formula & system & functional & remark & infrared intensity (per cell, field normal to the surface) [km/mol] \\
\hline
H-terminated Si(110) (apart from the reaction site) & band of the bend of SiH bonded to Ge and two Si (2 modes per cell) at the reacting site before the step GeH3* → GeH* + H2(g) (at two bonded surface atoms (Ge-GeH3 and Ge-H)), cell area 1.3 nm² & DFT (PBEsol) & not checked against measurements & 0.8 \\
OH/H-terminated Ge(100)-(2×1) (one of each per dimer, all OH on the same side of the dimer row) & band of the symmetric N-C stretch of CH3 bonded to N (mixed with the rock of CH3 bonded to N; 3 modes per cell) at the reacting site after the step O-H* + Hf(NMe2)4 → O-Hf(NMe2)3* + HNMe2, cell area 1.3 nm² & DFT (PBEsol) & not checked against measurements; the product may have lower forms & 7.9 \\